Calculations on C1 Se2 in Cmce, No. 64 (at 3 GPa) with DD-RSH-CAM yield a theoretical band gap of 2.60 eV.